Simulation summary

Q: What does r²SCAN+rVV10 give for K3Pt4Tl4 (space group I-43m)?
A: The formation energy from the elements is -0.23 eV/atom.

Task: estimate the r2SCAN result for Ti3GeO (space group Cmcm).
Answer: formation energy from the elements -1.54 eV/atom